HSE06 hybrid DFT run on rutile GeO2 (P42/mnm), Cd on Ge's site, charge 0, spin 1, about D2h symmetry, nucleus: O with 3 Ge at 1.88 to 1.89 Å, 4.36 Å from the atom with the most spin, mean of 2 alike finished: ¹⁷O principal hyperfine coupling constant (smallest in magnitude) = -0.28 MHz, principal component of A(¹⁷O) with the second-largest magnitude = -0.38 MHz, ¹⁷O principal hyperfine coupling constant (largest in magnitude) = -11.3 MHz, core contribution to the ¹⁷O Fermi contact term = 2.97 MHz
HSE06 hybrid DFT run on anatase titanium(IV) oxide, substitutional Mn impurity at the Ti site (MnTi), charge 0, spin 3/2, about D2d symmetry, nucleus: O with 1 Mn at 1.89 Å and 2 Ti at 1.94 to 1.95 Å, 1.89 Å from the atom with the most spin, mean of 2 alike finished: ¹⁷O principal hyperfine coupling constant (smallest in magnitude) = -0.49 MHz, principal component of A(¹⁷O) with the second-largest magnitude = -6.33 MHz, ¹⁷O principal hyperfine coupling constant (largest in magnitude) = 7.16 MHz, core contribution to the ¹⁷O Fermi contact term = -0.27 MHz
HSE06 hybrid DFT run on antiferrodistortive strontium titanium oxide, substitutional Cr impurity at the Ti site (CrTi), charge +1, spin 1/2, about C1 symmetry, nucleus: O with 1 Ti at 1.83 Å, 1 Cr at 2.11 Å and 4 Sr at 2.70 to 2.77 Å, 2.11 Å from the atom with the most spin (remark: some of the distortion may be the host's own) finished: ¹⁷O principal hyperfine coupling constant (smallest in magnitude) = 0.23 MHz, principal component of A(¹⁷O) with the second-largest magnitude = 0.80 MHz, ¹⁷O principal hyperfine coupling constant (largest in magnitude) = -4.50 MHz, core contribution to the ¹⁷O Fermi contact term = 0.42 MHz
HSE06 hybrid DFT run on alpha-Al2O3 (R-3c), F on O's site next to Mg on Al's site, charge -1, spin 1/2, about C1 symmetry, nucleus: O with 4 Al at 1.85 to 2.02 Å, 2.02 Å from the atom with the most spin (remark: this charge is never the stable one) finished: ¹⁷O principal hyperfine coupling constant (smallest in magnitude) = -84.1 MHz, principal component of A(¹⁷O) with the second-largest magnitude = -84.3 MHz, ¹⁷O principal hyperfine coupling constant (largest in magnitude) = -101 MHz, core contribution to the ¹⁷O Fermi contact term = 2.64 MHz
HSE06 hybrid DFT run on monoclinic HfO2 (P21/c), Si on Hf's site next to Ta on Hf's site, charge 0, spin 1/2, about C1 symmetry, nucleus: O with 1 Ta at 2.04 Å and 2 Hf at 2.10 to 2.14 Å, 2.77 Å from the atom with the most spin finished: ¹⁷O principal hyperfine coupling constant (smallest in magnitude) = -37.8 MHz, principal component of A(¹⁷O) with the second-largest magnitude = -38.0 MHz, ¹⁷O principal hyperfine coupling constant (largest in magnitude) = -48.2 MHz, core contribution to the ¹⁷O Fermi contact term = 1.90 MHz
HSE06 hybrid DFT run on monoclinic zirconium oxide (P2_1/c, no. 14), substitutional Se impurity at the O site (SeO), charge +1, spin 1/2, on the O site with 3 Zr at a mean 2.09 Å, about C1 symmetry, nucleus: O with 3 Zr at 2.09 to 2.18 Å, 3.04 Å from the atom with the most spin (remark: this charge is never the stable one) finished: ¹⁷O principal hyperfine coupling constant (smallest in magnitude) = -3.07 MHz, principal component of A(¹⁷O) with the second-largest magnitude = -3.11 MHz, ¹⁷O principal hyperfine coupling constant (largest in magnitude) = -14.8 MHz, core contribution to the ¹⁷O Fermi contact term = 3.04 MHz
HSE06 hybrid DFT run on quartz (silicon(IV) oxide) (P3_221, no. 154), substitutional Hg impurity at the Si site (HgSi), charge -1, spin 1/2, about C2 symmetry, nucleus: O with 1 Si at 1.58 Å and 1 Hg at 2.20 Å, 2.2 Å from the atom with the most spin, mean of 2 alike finished: ¹⁷O principal hyperfine coupling constant (smallest in magnitude) = 9.80 MHz, principal component of A(¹⁷O) with the second-largest magnitude = 10.5 MHz, ¹⁷O principal hyperfine coupling constant (largest in magnitude) = -103 MHz, core contribution to the ¹⁷O Fermi contact term = 31.7 MHz
HSE06 hybrid DFT run on A-lanthanum(III) oxide, substitutional Cr impurity at the La site (CrLa), charge -1, spin 2, about C1 symmetry, nucleus: O with 1 Cr at 2.05 Å and 3 La at 2.36 to 2.38 Å, 2.05 Å from the atom with the most spin finished: ¹⁷O principal hyperfine coupling constant (smallest in magnitude) = -0.15 MHz, principal component of A(¹⁷O) with the second-largest magnitude = 1.02 MHz, ¹⁷O principal hyperfine coupling constant (largest in magnitude) = 3.22 MHz, core contribution to the ¹⁷O Fermi contact term = 0.05 MHz
HSE06 hybrid DFT run on bixbyite yttrium(III) oxide, Ge–Ca complex (GeY–CaY), charge +1, spin 1/2, on the Y site with 6 O at a mean 2.28 Å and the Y site with 6 O at a mean 2.28 Å, about C1 symmetry, nucleus: O with 2 Y at 2.23 to 2.29 Å and 1 Ca at 2.38 Å, with the most spin finished: ¹⁷O principal hyperfine coupling constant (smallest in magnitude) = 83.9 MHz, principal component of A(¹⁷O) with the second-largest magnitude = 85.5 MHz, ¹⁷O principal hyperfine coupling constant (largest in magnitude) = -292 MHz, core contribution to the ¹⁷O Fermi contact term = 107 MHz
HSE06 hybrid DFT run on hafnium zirconate (Pc, no. 7), H–Al complex (H_i–Al_Hf), polar orthorhombic phase, Hf and Zr in alternate (001) planes, charge +1, spin 1/2, about C1 symmetry, nucleus: O with 1 Hf at 2.13 Å, 1 Al at 2.14 Å and 1 Zr at 2.28 Å, with the most spin (remark: a lower, rearranged state exists) finished: ¹⁷O principal hyperfine coupling constant (smallest in magnitude) = 74.4 MHz, principal component of A(¹⁷O) with the second-largest magnitude = 75.8 MHz, ¹⁷O principal hyperfine coupling constant (largest in magnitude) = -295 MHz, core contribution to the ¹⁷O Fermi contact term = 105 MHz